DFT results

Crystal  System  Method  Mean length of the bonds involved in the stretch [Å]  Interatomic force constant along the bond axis, from the Cartesian Hessian [eV/Å²]  Share of the assigned vibration in the band [%]
SiO2(101) (α-cristobalite, 4.9 single silanols/nm²)  band of the Si-O stretch of OH bonded to Si (mixed with the bend of OH bonded to Si; motion of the slab's own bonds; the lower in wavenumber of 2 such; 3 modes per cell) at the reacting site before the step O-H* + Hf(MeCp)2Me(OMe) → O-Hf(MeCp)2Me* + MeOH, 1.6 nm² supercell  r2SCAN+rVV10  1.630  26.3  52